* SiC (No. 216), Si-site Al at the 90° C-core Shockley partial, Burgers vector 1/6⟨112⟩, line along ⟨110⟩, glide plane (111), core structure: glide set, with the double-period reconstruction, one defect per 12.3 Å of line: r2SCAN (remark: this method missed its lab check in Si) binding energy to the dislocation (positive if they attract, charge -1) 0.51 eV